formula  system  functional  remark  energy difference between the two polarisation directions (upward minus downward) [J/m²]
short-circuited metal-insulator-metal stack (metal: Mo(110), insulator: wurtzite Al0.67Sc0.33N(0001))  8 cation planes thick, ordered alloy with zigzag chains of the rarer cation, bcc Mo strained to fit the film, single domain, with Ti in place of the metal of the electrode's first plane at its top interface  LDA on r2SCAN+rVV10 geometries  not checked against measurements; an interface reacted; an energy is sensitive to the k-mesh  0.82